{"compound": "Na8Ta9N18", "space_group": "C2/m", "method": "DFT-r2SCAN", "density [g/cm³]": 7.98, "energy above competing phases [meV/atom]": 55, "cohesive energy [eV/atom]": 5.82, "states at Fermi level [per eV per atom]": 0.29}
{"compound": "Ta4InGaSnC2", "space_group": "P3m1", "method": "DFT-r2SCAN", "density [g/cm³]": 12.10, "cohesive energy [eV/atom]": 6.61, "states at Fermi level [per eV per atom]": 0.402}